compound; system; theory; remark; log10 of the rate of crossing the barrier in s⁻¹ (from the gas at 1 Torr, per free site, 600 °C); log10 of the rate of crossing the barrier in s⁻¹ (from the gas at 1 Torr, per free site, 800 °C); log10 of the rate of crossing the barrier in s⁻¹ (from the gas at 1 Torr, per free site, 1000 °C); log10 of the rate constant of crossing the barrier in s⁻¹ (from the adsorbed state, 400 °C); log10 of the rate constant of crossing the barrier in s⁻¹ (from the adsorbed state, 600 °C); log10 of the rate constant of crossing the barrier in s⁻¹ (from the adsorbed state, 800 °C)
biaxially strained (−1.5%) clean Si(001)-(2×1); reaction PH3(g) → PH2* + H* (dissociative adsorption) at the two atoms of one dimer (bare Si and bare Si), 2.29 nm² surface cell; transition-state theory on rev-vdW-DF2//r2SCAN+rVV10; r2SCAN+rVV10 missed its lab check on barriers; 4.5; 4.1; 3.9; 7.8; 8.9; 9.6